First-principles data

Q: What does r2SCAN+rVV10 on rev-vdW-DF2 geometries give for an ordered monolayer of the thiol C12H10S (R-SH → RS* + ½ H2, R = biphenyl-4-yl) on bare (111)-oriented gold surface (2-molecule cell, 3.92 molecules/nm²) (remark: not checked against measurements; without the metal adatoms that real thiolates bind; without the herringbone reconstruction)?
A: The reaction energy per molecule relative to the uncoated surface and gas-phase molecules (negative = favorable) is -1.31 eV.

Task: estimate the r2SCAN-D4//ωB97X-D3(BJ) result for the reaction Si(NCO)2(g) → Si(NCO)(g) + NCO(g) (remark: not checked against measurements).
Answer: bond dissociation energy at 0 K 4.61 eV

Task: estimate the HSE06-D3(BJ)//r2SCAN+rVV10 result for the reaction Hf* + 4 F* + 2 NH3(g) → Hf vacancy + HfF4(NH3)2(g) at a top Hf atom (originally bonded to 6 F) on HfF4(100) (1.52 nm² cell) (remark: not checked against measurements).
Answer: overall energy of reaction per atom etched 1.33 eV

Task: estimate the DFT (LDA) result for the AbC/AcB structure of antiparallel (AP) bilayer SnSe2 (biaxially strained by -4%, stacking written from the bottom layer up, anion sites capitalized) (remark: not checked against measurements).
Answer: calculated E_gap 0.2 eV